Calculated properties

*Si3H8 decomposition to *SiH3SiH2 + *SiH3 over the Si-terminated (110) facet of Mo3Si already covered by 14.8 F adatoms per nm² (1.35 nm² cell) was studied in harmonic transition-state theory on optB88-vdW//rev-vdW-DF2 (remark: the same calculation in rev-vdW-DF2 missed its lab check on clean surfaces' barriers; the surface itself rearranges; the layer rearranges into a lower form than its reference; it may split as it lands; the layer has a lower arrangement that the search missed; counts from the reactant's rearranged layer; the top may be too high, as its layer is in a higher form than the reactant's; may include a further rebuilding of the surface; the barrier may be too low, as DFT didn't follow the whole path; an earlier saddle may be higher), where its decadic logarithm of the forward rate coefficient in s⁻¹ at 200 °C equals -23.9, its decadic logarithm of the forward rate coefficient in s⁻¹ at 300 °C equals -17.9 and its decadic logarithm of the forward rate coefficient in s⁻¹ at 400 °C equals -13.7. the decomposition of adsorbed SiH2F to adsorbed SiH2 and adsorbed F on silicon-terminated HfSi(210) (indexed with b < c < a) was studied in harmonic transition-state theory on rev-vdW-DF2 (remark: this method missed its lab check on barriers), where its decadic logarithm of the forward rate coefficient in s⁻¹ at 200 °C equals 10.3, its decadic logarithm of the forward rate coefficient in s⁻¹ at 300 °C equals 10.8, its decadic logarithm of the forward rate coefficient in s⁻¹ at 400 °C equals 11.1 and its log10(k_rev/s⁻¹) at 300 °C, per site at unit coverages equals 6.7.